Simulation summary

## pyridine adsorbed on bare cubic TaN(100), distorted, coverage 0.65 per nm², intact
vdW-DF2 results
remark: the thin slab distorts; the surface is metastable, as it has a lower form
shortest bond from adsorbate N to surface Ta: 2.21 Å